First-principles data

HSE06 gives intermetallic Ba4ZnCd3Sn4 (Imm2) a volume of 34 Å³ per atom.
BEEF-vdW predicts that Cd2HgZnTeSe2S (Pm) has a theoretical band gap of 0.0 eV.